Simulation summary

C₁₂H₁₆CoN₂O₈ (Imm2)
functional: r2SCAN+rVV10
MFA critical temperature T_c: 11 K
θ_CW: -11 K
energy span of the magnon dispersion: 2.0 meV
maximum magnon velocity v_max: 2.1 km/s